Task: estimate the r²SCAN+D3(BJ) result for monoclinic Se (elemental selenium) in C2/m, monoclinic.
Answer: ΔE (vs. P3221 phase) 192.7 meV atom⁻¹